Calculated properties

gaseous SiCl3I (name: trichloroiodosilane) was studied in B2GP-PLYP-D3(BJ)//ωB97X-D3(BJ) (remark: not checked against measurements), where its adiabatic electron affinity equals 1.14 eV and its anion vertical detachment energy equals 2.71 eV.
gaseous TiCl(NMe2)2 (name: chlorobis(dimethylamido)titanium) was studied in ωB97M-V//ωB97X-D3(BJ) (remark: not checked against measurements; a ground state's spin is unsure), where its adiabatic electron affinity equals 0.62 eV and its anion vertical detachment energy equals 1.04 eV.
Within CCSD(T)//ωB97X-D3(BJ), gaseous BCl2(NMe2) (name: dichloro(dimethylamino)borane) (remark: not checked against measurements; the ion is at best metastable; a dipole-bound anion wouldn't show in this basis) is found to have an adiabatic electron affinity of -0.61 eV.
gaseous AlCl(dmp) (name: chloro(3-dimethylaminopropyl)aluminium) was studied in ωB97M-V//ωB97X-D3(BJ) (remark: not checked against measurements), where its adiabatic electron affinity equals 0.87 eV.